{"compound": "magnesium boride (MgB12)", "space_group": "Fm-3m", "method": "hybrid DFT (HSE06)", "calculated min. direct gap [eV]": 1.91}
{"compound": "Y2CTe", "space_group": "P6_3/mmc", "method": "DFT (r2SCAN)", "mean atomic volume [A^3/atom]": 22.4}
{"compound": "Zr-In compound Zr3In", "space_group": "Pm-3m", "system": "(110) surface", "method": "r2SCAN+rVV10", "workfunction [eV]": 3.99}
{"compound": "TiGe2O6", "space_group": "P42/mnm", "method": "r2SCAN+U+rVV10", "G [GPa]": 138, "Young's modulus E [GPa]": 350}
{"compound": "Mg4ZnSe5", "space_group": "R3m", "system": "temperature: 300, mass of: Mg, mass: 65.4", "method": "Boltzmann equation in r2SCAN, with Mg's mass set to 65.4", "relative coherence contribution to the lattice thermal conductivity at 300 K (BTE, r2SCAN, one element's mass changed) [%]": 1.48, "four-phonon scattering fraction for heat-carrying modes at 300 K from the Boltzmann transport equation with r2SCAN and an altered atomic mass for one element [%]": 13.7, "phonon mean free path at 50% cumulative lattice thermal conductivity at 300 K (BTE, r2SCAN, one element's mass changed) [nm]": 61.9, "κph,a (300 K, r2SCAN BTE, modified mass for one atomic species) [W/m·K]": 12.94, "b-direction κph at 300 K from the Peierls–Boltzmann equation at the r²SCAN level, with one element assigned a different atomic mass [W/m·K]": 12.94, "phonon thermal conductivity in the c direction at 300 K from the BTE with r2SCAN force constants and one element assigned a different mass [W/m·K]": 10.30}
{"compound": "yttrium tantalum cobalt boride (YTaCo4B4)", "space_group": "P4/mmm", "method": "DFT (PBEsol)", "bulk modulus B0 [GPa]": 201}
{"compound": "gallium aluminum oxide (Ga2Al4O9)", "space_group": "P-3c1", "system": "temperature: 300, grain: 1", "method": "Boltzmann equation in r2SCAN", "orientation-averaged phonon thermal conductivity at 300 K from r²SCAN Boltzmann transport calculations [W/m·K]": 15.55, "κ_lat along the lowest-conductivity axis (T = 300 K, BTE, r²SCAN) [W/m·K]": 14.53, "max-to-min anisotropy ratio of the phonon thermal conductivity at 300 K from r²SCAN BTE calculations": 1.21, "⟨Γ/ω⟩ (phonon BTE, r2SCAN, 300 K) [%]": 1.11, "fraction of the phonon thermal conductivity carried by interband tunneling at 300 K (r2SCAN BTE) [%]": 5.18, "average lattice thermal conductivity at 300 K for a grain size of 1 nm (BTE, r2SCAN) [W/m·K]": 1.63}
{"compound": "(103)-oriented SrNb2Sb2O9 surface", "space_group": "I4/mmm", "method": "DFT (r2SCAN)", "remark": "perhaps lowered by a distortion", "surface energy per unit area [J m⁻²]": 0.51}
{"compound": "barium gallium fluoride (BaGaF5)", "space_group": "P2_12_12_1", "method": "r2SCAN+rVV10", "bulk modulus B0 [GPa]": 57}
{"compound": "rubidium thallium titanium oxide (RbTlTiO3)", "space_group": "Cmcm", "method": "Boltzmann equation in r2SCAN+rVV10", "fraction of the phonon thermal conductivity carried by interband tunneling at 300 K (r2SCAN BTE) [%]": 17.00, "lattice thermal conductivity anisotropy κ_max/κ_min at 300 K (dispersion-corrected r2SCAN)": 5.39, "lowest directional κL at 300 K (r2SCAN+vdW) [W/m·K]": 0.53, "mean relative phonon linewidth at 300 K (dispersion-corrected r2SCAN) [%]": 7.7, "orientation-averaged phonon thermal conductivity at 300 K from r²SCAN Boltzmann transport calculations [W/m·K]": 1.43}
{"compound": "Pb3GeS4", "space_group": "I4/mmm", "method": "r2SCAN+rVV10", "G [GPa]": 35, "Young's modulus E [GPa]": 88}
{"compound": "BiAsTe3", "space_group": "P2_1/m", "method": "r2SCAN+rVV10", "magnetic moment [μ_B/atom]": 0.00}